First-principles data

| compound | symmetry | method | result |
|---|---|---|---|
| Rb$_{2}$Zn(N$_{3}$)$_{4}$ | No. 29 | r2SCAN meta-GGA | density 2.70 g/cm³; energy above competing phases 173 meV/atom; cohesive energy 3.96 eV/atom |
| ThRuSi$_{3}$ | No. 107 | r2SCAN meta-GGA | density 7.83 g/cm³; energy above competing phases -30 meV/atom; cohesive energy 6.00 eV/atom; states at Fermi level 0.32 per eV per atom |
| RaNi2As2 | I4/mmm | r2SCAN meta-GGA | density 7.78 g/cm³; energy above competing phases 0 meV/atom; cohesive energy 3.98 eV/atom; states at Fermi level 0.71 per eV per atom |
| ScCuSn | P63mc | r2SCAN meta-GGA | density 6.59 g/cm³; energy above competing phases 18 meV/atom; cohesive energy 4.30 eV/atom; states at Fermi level 0.15 per eV per atom |